Computed values

| Crystal | Space group | Case | Theory | Remark | Surface energy [J/m^2] |
|---|---|---|---|---|---|
| Mg4PdZn2 | R-3m | (0001) surface, 21.6 Å film | HISS | doubtful: it includes the strain energy of another functional's geometry | 0.74 |
| V3Co7 | C2/m, No. 12 | (100) facet, 6.2 Å thick | r2SCAN+rVV10 | doubtful | 2.66 |
| Y8ZnAl2 | C2/m | (100) surface, 8.8 Å film | r2SCAN+SOC | doubtful: it includes the strain energy of another functional's geometry | 1.26 |
| AgCu9 | Cmmm, No. 65 | (100) facet, 3.6 Å thick | r2SCAN+SOC | doubtful: it includes the strain energy of another functional's geometry | 1.60 |
| Y6C2NTe3 | C2/m, No. 12 | (010) facet, 5.6 Å thick | PBEsol | - | 1.42 |
| Na2ZnPH | P21/m | (100) surface, 6.0 Å film | r²SCAN | - | 0.31 |
| Ge2SnTe4 | C2/m, No. 12 | (110) facet, 11.6 Å thick | MS1 | doubtful: it includes the strain energy of another functional's geometry | 0.19 |
| Ba2ThAg2Se5 | C2/m, No. 12 | (100) facet, 12.7 Å thick | r2SCAN+D3(BJ) | - | 0.62 |
| orthorhombic CdSnO3 | - | (001) facet, 11.0 Å thick | r2SCAN+rVV10 | - | 1.60 |
| MnFe2Ni3 | P4/nmm, No. 129 | (100) facet, 5.2 Å thick | MEAM (force field) | - | 1.99 |
| SrAu2Cu | R-3m, No. 166 | (10-10) facet, 6.4 Å thick | r2SCAN+SOC | doubtful: it includes the strain energy of another functional's geometry | 1.05 |
| Y3Ru2Au | P4/mmm, No. 123 | (110) facet, 12.0 Å thick | r2SCAN+D3(BJ)+SOC | - | 1.78 |